Simulation summary

When the Al_{Zr}–Si_{Hf} center in ordered Hf0.5Zr0.5O2 (Pc) (polar orthorhombic phase, Hf and Zr in alternate (001) planes, charge 0, spin 1/2, about C1 symmetry, nucleus: Hf with 7 O at 2.09 to 2.25 Å, 3.66 Å from the atom with the most spin) is calculated with hybrid DFT (HSE06) (remark: a lower, rearranged state exists; the isotropic part lacks core polarization), the Hf-177 isotropic HFCC is -7.25 MHz and the ¹⁷⁷Hf anisotropic hyperfine parameter b (A∥ = a + 2b) is 0.23 MHz.